Simulation summary

r2SCAN gives interstitial Cl in amorphous InGaZnO4 of low density (5.53 g/cm³) (mean over sites, Fermi level at the conduction band minimum, against ½Cl2) (remark: a learned potential made the glass; not checked against measurements) an E<sub>f</sub> (q = -1) of -1.17 eV.
HSE06-D3(BJ)//r²SCAN+rVV10 gives the reaction MoF6 → MoF5* + F* at a full inhibitor layer of acetic acid (bound by AcOH + OH* → C2H3O2* + H2O; 3.4 per nm²) on amorphous SiO<sub>2</sub> film surface with an areal OH density of 4.1/nm² (supercell area of 1.45 nm²) (remark: not checked against measurements; an unconfirmed saddle; one patch of a glass that a learned potential made; the slab has a lower form) an energy of the transition state with respect to the separated reactants of 1.17 eV and a surface reaction barrier starting from the adsorbed state of 1.53 eV.
HSE06 predicts that the vacancy-vacancy pair (VO–VO) in polar orthorhombic hafnium oxide in #29 (charge -1, spin 1/2, on the O site with 4 Hf at a mean 2.18 Å and the O site with 4 Hf at a mean 2.18 Å, about C1 symmetry, nucleus: Hf with 6 O at 2.06 to 2.22 Å, 3.4 Å from the atom with the most spin) (remark: hardly checked against measurements for such a metal; this charge is never the stable one; the electron may be partly the host's own; the orbital term is left out, and may be large; the isotropic part lacks core polarization) has a ¹⁷⁷Hf Fermi contact hyperfine interaction of -15.4 MHz and a ¹⁷⁷Hf anisotropic hyperfine parameter b (A∥ = a + 2b) of 1.47 MHz.
r²SCAN+rVV10 gives the reaction Hf(NMe2)4 → C8H23HfN4* + H* (by C-H scission; Hf(NMe2)4 = tetrakis(dimethylamido)hafnium) at a full inhibitor layer of hexamethyldisilazane (bound by SiMe3(NHSiMe3) → Si2C6H18N* + ½ H2; 1.9 per nm²), less one molecule per cell, on clean ruthenium (0001) surface (supercell area of 1.57 nm²) (remark: not checked against measurements; other bonds change too) an energy of the transition state with respect to the separated reactants of -2.25 eV, an inhibitor-induced shift in transition-state energy (inhibited minus uninhibited surface, each at its best site) of 1.32 eV and a reaction energy from the separated reactants to the adsorbed products of -3.15 eV.